Simulation summary

Q: What does PET-OMat-S (machine-learned potential) give for tetragonal In3B2Sb5 [I-4m2]?
A: The lowest zone-center optical phonon frequency (negative if imaginary) is 27.32 cm-1.

Task: estimate the rVV10 result for hexagonal InB2N3 [P63/m].
Answer: ΔEf -0.55 eV per atom